DFT results

adsorbed MoO₂I₂ on Si-terminated Mo₃Si(110)
functional: rev-vdW-DF2
remark: this method missed its lab check
adsorption energy (negative if bound): -3.93 eV
formation energy (against Mo(s), HI(g), H2O(g) and H2(g)): -4.51 eV

tantalum substituting for tungsten next to one hydrogen adatom in free-standing monolayer 2H-WS₂
functional: r2SCAN+rVV10
remark: the same atoms are lower as another defect; such values missed their lab check
transition level above valence band (0/-1): 2.09 eV
transition level below conduction band (0/-1): -0.12 eV
transition level relative to the vacuum level (0/-1): -3.86 eV